DFT results

[PBEsol barriers and modes in the five-frequency model] Sb in a dilute Ag–Sb alloy at 228 °C: log10 of the solute diffusion coefficient in cm²/s = -17.70